Computed values

At the DFT (r2SCAN) level, the Ti-B pair (Ti on Mo's site and interstitial B) in Mo (space group Im-3m) (108-site supercell, 3.50 Å apart, sharing 2 host neighbours, B beside 6 Mo) shows a change in the relaxation volume on pairing of 0.1 Å³, a largest displacement of a host atom of 0.42 Å, a Bader charge of Ti of 1.21 e, a shortest Ti-Mo distance of 2.75 Å, a displacement of Ti off the lattice site of 0.02 Å and a Bader charge of B of -1.01 e.

According to rev-vdW-DF2, the band of the O-H stretch of OH bonded to Hf (the highest in wavenumber of 3 such; one mode per cell) at the reacting site before the step Hf-O-H* + Hf(NMe2)4 → Hf-O-Hf(NMe2)3* + HNMe2 (earlier: HfCl4 binds at O-H and loses Cl as HCl, then H2O replaces the grafted group's Cl with OH, releasing HCl (three times)) on α-cristobalite SiO2(101) with 4.9 single silanols per nm² (1.6 nm² cell) (remark: not checked against measurements) has an infrared intensity (per cell, field normal to the surface) of 100 km/mol.

At the r²SCAN+rVV10 level, layered hexagonal (held flat) Zn0.67Mg0.33O with S on 4.17% of the anion sites (stress-free, Zn32Mg16O46S2 SQS supercell, one configuration) shows an effective coordination number of S of 4.9 and a mean bond length of S of 2.278 Å.

According to DD-PBE0 on HSE06 geometries, the S-Si pair (S(C)–Si(C)) in cubic diamond (C) (charge -1, spin 1/2, about Cs symmetry, nucleus: C with 3 C at 1.45 to 1.53 Å and 1 S at 1.72 Å, 2.98 Å from the atom with the most spin, mean of 2 alike) has an isotropic ¹³C hyperfine coupling a of 2.58 MHz, an axial ¹³C hyperfine coupling b (A∥ = a + 2b) of 1.92 MHz and a net spin on the atom (in its Voronoi cell) of 0.020 electrons.

At the rev-vdW-DF2//r²SCAN+rVV10 level, the ligand transfer F* + SnCl4 → Cl* + SnFCl3, which hands Cl to a top Ga atom (originally bonded to 3 F and 2 O) on surface-fluorinated β-Ga2O3(010), 11.6 F nm⁻² (1.37 nm² supercell) (remark: not checked against measurements; the surface is metastable, as it has a lower form) shows an energy of the most strongly bound state found (relative to the separated reactants) of -1.43 eV and a reaction energy (from the most strongly bound state found to the separated products) of 1.38 eV.

At the RPBE//rev-vdW-DF2 level, NH2NH on the (0001) surface of ruthenium precovered with 2.0 CH2CHCHCH2 species per nm² (supercell area of 1.02 nm²) (remark: the same calculation in rev-vdW-DF2 missed its lab check on clean surfaces) shows a formation energy (against NH3(g) and H2(g)) of 1.64 eV and a change in adsorption energy from the clean surface (positive if weaker) of 0.55 eV.

According to hybrid DFT (HSE06), the Ag-N pair (Ag(Zn)–N(O)) in zincite (OZn) (charge 0, spin 1, about C1 symmetry, nucleus: Zn with 3 O at 1.95 to 1.98 Å and 1 N at 1.97 Å, 1.97 Å from the atom with the most spin) (remark: the ground state is unsure; the isotropic part lacks core polarization) has an isotropic ⁶⁷Zn hyperfine coupling a of -12.6 MHz and an axial ⁶⁷Zn hyperfine coupling b (A∥ = a + 2b) of 1.52 MHz.

At the HSE06 on r²SCAN geometries level, zinc-blende SiC (3C, F-43m) with 3.12% Tl substitution on the C sublattice (1.5×10²¹ dopants/cm³) (periodic dopants in charge state q = 0, undoped lattice parameters from r2SCAN, w/o SOC) (remark: not checked against measurements) shows a shift of the valence band edge on doping (aligned at the host's cores) of -0.284 eV, a spectral weight kept by the valence band edge of 81 %, a share of the valence band edge on Tl of 1.5 % and a spin splitting of the valence band edge (minority minus majority) of 0.024 eV.

At the hybrid DFT (HSE06) level, Ge replacing P in ordered Ga0.25Al0.75P (space group P-43m) (alloy with ordered site occupancies) (remark: not checked against measurements) shows an emission width at 300 K (electron capture at charge 0) of 0.35 eV.

According to DFT-PBEsol, Si2Ti (space group P6222) (C40-type structure, tensile axis [0001], uniaxial stress state) (remark: the same calculation in r2SCAN missed its lab check; in r2SCAN an instability sets in before the peak) has an ideal tensile strength (first peak of the true stress) of 36.2 GPa.

According to ωB97M-V/SMD//B3LYP-D4, the wet-etch step in which HF2⁻(aq) cleaves the Si-Si bond of SiH3-SiH3 (cluster model of Si) (microsolvated by 2 extra waters, 1 mol/L etchant, associative route) (remark: this method missed its lab check) has a Gibbs energy barrier at 25 °C (largest rise from the reactants or any minimum reached first) of 92.3 kJ/mol, a log10 of the Eyring rate per bond in s⁻¹ (25 °C, 1 mol/L of etchant) of -3.4 and a log10 of the second-order Eyring rate constant per bond in L mol⁻¹ s⁻¹ (25 °C, dilute limit) of -3.4.

According to r²SCAN with a full core hole, an O atom (neighbours In at 2.07 Å (which has 5 O), In at 2.13 Å (6 O), In at 2.15 Å (5 O)) in low-density amorphous structure of InGaZnO4 at 5.24 grams per cubic centimetre (defect-free, melt-quenched sample 6, broadened by 1 eV, energy scale aligned to the experimental peak of ZnO) (remark: not checked against measurements; a learned potential made the glass) has a peak cross-section of the O K-edge absorption (1st of 5 peaks) of 0.98 Mb, a peak cross-section of the O K-edge absorption (2nd of 5 peaks) of 0.67 Mb, a peak cross-section of the O K-edge absorption (3rd of 5 peaks) of 0.71 Mb, a peak cross-section of the O K-edge absorption (4th of 5 peaks) of 0.59 Mb and a peak cross-section of the O K-edge absorption (5th of 5 peaks) of 0.40 Mb.